DFT results

Q: What does MACE-MPA-0 (machine-learned potential) give for LuCo4Au [F-43m]?
A: The lowest Γ-point phonon frequency excluding acoustic modes (imaginary reported as negative) is 81.98 1/cm.

Task: estimate the r2SCAN result for CuSn₂ intermetallic [No. 225].
Answer: lowest Γ-point phonon frequency excluding acoustic modes (imaginary reported as negative) 112.0 1/cm